Calculated properties

Q: What does r2SCAN give for dolomite-type CdMgC₂O₆ [R3̄, no. 148] (uniaxially strained by -1.5% along [112̄0])?
A: The mean ε_trans is 0.543 %.

Q: What does PET-OMat-S (machine-learned potential) give for Hf2Mn2N [Cmmm]?
A: The average volume per atom is 13.9 Å^3/atom.

Q: What does HSE06 give for D022 NbAl3 [I4/mmm] (remark: doubtful: it includes the strain energy of another functional's geometry)?
A: The ΔE relative to Pm3̄m is -201.4 meV/atom.

Task: estimate the HSE06 result for VCoSb [F-43m] (spins parallel).
Answer: magnetization M 0.33 Bohr magnetons per atom
When VCoSb (C1b, F-43m) is measured, the saturation moment per atom is 0.06 μB (annealed at 850 C, weak itinerant ferromagnet, static magnetization).

Q: What does PBEsol+DMFT give for iron(II) selenate [Cmcm, no. 63] (remark: not the ground state)?
A: The maximum long-time d-shell magnetic moment in the paramagnetic phase is 4.153 Bohr magnetons and the maximum short-time (τ = 0) d-shell moment is 4.260 Bohr magnetons.

Task: estimate the SevenNet-0 (machine-learned potential) result for Mg3VNi4 [R-3m].
Answer: bulk modulus 115 GPa

Q: What does r2SCAN+D3(BJ)-ATM give for barium bismuth oxide (Ba₄BiO₆) [R3̄c, no. 167]?
A: The near-Fermi-level density of states (DOS, window half-width ≈ 0.4 eV) is 0.235 states/eV per atom.

Task: estimate the PET-OMat-S (machine-learned potential) result for indium zinc nitride (In₂ZnN) [Cmcm, no. 63].
Answer: E_f 0.28 eV atom⁻¹

Task: estimate the PET-OMAD-S (machine-learned potential) result for zirconium silicide (Zr₅Si₄) [R3̄m, no. 166] (+2.25% (0001) biaxial strain).
Answer: strain energy per atom 3.833 meV/atom and mean in-plane normal stress in the tension-positive convention 1.254 GPa

Task: estimate the LDA result for the Ba-Cu-Sn-Bi compound Ba₂Cu₄Sn₃Bi [P4̄m2, no. 115] (at the lattice parameters of Ba₂Pd₄Sn₃Bi).
Answer: near-Fermi-level density of states (DOS, window half-width ≈ 0.2 eV) 0.470 states/eV per atom

Q: What does PET-OMat-S (machine-learned potential) give for the Fe-Ir-Al compound Fe₄IrAl₅ [P4/mmm, no. 123] (-0.8% (001) biaxial strain)?
A: The strain energy per atom is 1.144 meV/atom and the mean in-plane normal stress in the tension-positive convention is -1.902 GPa.

Q: What does HSE06+D3 give for C3H9ClSi [P21/m] (at 0.5 GPa)?
A: The theoretical minimum direct band gap is 7.375 eV.